{"formula": "PdSe2O5", "sg": "C2/c", "case": "(1 1 0)-oriented surface, top layer SeO, then 2 O", "xc": "r2SCAN+rVV10", "surface energy per unit area [J/m²]": 0.30}
{"formula": "Mg2AsN3", "sg": "Cmc2_1", "case": "Tb_Mg", "xc": "r2SCAN with HSE06 band edges", "number of unpaired non-4f electrons (q = +1)": 0.00, "number of unpaired non-4f electrons (q = 0)": 1}
{"formula": "stannite Cu2CdSnTe4", "case": "V_Cu, under the most favorable growth conditions for the defect", "xc": "r2SCAN+rVV10 with HSE06 band edges", "formation energy at the VBM for charge state 0 [eV]": 0.46, "formation energy at the VBM for charge state -1 [eV]": 0.49}
{"formula": "Sr3Te2S", "sg": "I4/mmm", "case": "Sr vacancy, site 2a at 0 0 0", "xc": "r2SCAN+rVV10 with HSE06 band edges", "emission FWHM at 300 K for electron capture in charge state -1 [eV]": 0.37}
{"formula": "Ta2PdS6", "sg": "C2/m, #12", "case": "Pr-on-Pd substitution", "xc": "HSE06", "remark": "4f levels left out", "(0/+) charge transition level above the VBM [eV]": 0.29, "(0/+) charge transition level below the CBM [eV]": 0.02}
{"formula": "PdAuF4", "sg": "C2/c", "case": "(11-1) surface, ending in F over F and PdF", "xc": "r²SCAN", "work function Φ [eV]": 6.70}
{"formula": "beta-silicon nitride", "case": "Ga_Si", "xc": "r2SCAN with HSE06 band edges", "remark": "further charges may be stable", "(-/0) charge transition level above the VBM [eV]": 0.90, "(-/0) charge transition level below the CBM [eV]": 4.87}
{"formula": "AgZn2AlTe4", "sg": "I-42m", "case": "Li_Zn, under the most favorable growth conditions for the defect", "xc": "r2SCAN+rVV10 with HSE06 band edges", "ΔH_f (E_F = E_VBM + E_g/2) [eV]": -0.17}